- the reaction CCHC(C)CHCHCC* → CCHCCHCHCC* + C* on Ru(0001): optB88-vdW//rev-vdW-DF2 (remark: not checked against measurements) reaction energy at infinite separation of the adsorbed species -0.05 eV
- Langmuir–Hinshelwood step cyclo[CCHCHCHCHCH](a) + O(a) → cyclo[CCCHCHCHCH](a) + OH(a) over Mo(321): r²SCAN+rVV10//rev-vdW-DF2 (remark: not checked against measurements) reaction energy at infinite separation of the adsorbed species 0.19 eV
- amorphous SiO2 film surface with an areal OH density of 4.1/nm², reaction O-[C5H13O2Si]* + MoF6 → O-MoF5* + [C5H13O2Si]F at a full inhibitor layer of trimethoxy(propyl)silane (bound by Si(nPr)(OMe)3 + H* → SiC5H13O2* + CH4O; 2.8 per nm²), 1.45 nm² supercell: rev-vdW-DF2//r²SCAN+rVV10 (remark: not checked against measurements; one patch of a glass that a learned potential made; the slab has a lower form) E(adsorbed products) − E(separated reactants) 0.11 eV, overall energy change of reaction from isolated reactants to isolated products 0.20 eV